Simulation summary

Ti3Ir2Pd in P4/mmm, (101) surface, 11.1 Å film by r2SCAN+SOC -> density of electronic states g(E) within roughly 0.2 eV on either side of the Fermi level 0.784 states/eV per atom